## the gas-phase reaction SiI3CH2CHCH2 → CH2CHCH2 + SiI3
a collision-limit estimate on ωB97M(2)//PBE0-D3(BJ) with Lindemann falloff results
remark: not checked against measurements
log10 of an upper bound on the rate constant in s⁻¹ (300 °C, in 100 Pa of N2): -8.1